According to DFT (r2SCAN), V_Si near the interface of SiO2 on the polar faces of 4H-SiC (0.7 Å into the 4H-SiC from its (0001) silicon-face interface with SiO2 (interface 1)) (remark: one site in one model; the defect moves or rebonds away from this site; includes a wider rearrangement of the stack; the same calculation in HSE06 missed its lab check) has a thermodynamic transition level ε(+2/+1) relative to the 4H-SiC valence band maximum of 0.62 eV, a thermodynamic transition level ε(+1/0) relative to the 4H-SiC valence band maximum of 1.85 eV, a thermodynamic transition level ε(+1/-2) relative to the 4H-SiC valence band maximum of 1.71 eV and a thermodynamic transition level ε(0/-2) relative to the 4H-SiC valence band maximum of 1.64 eV.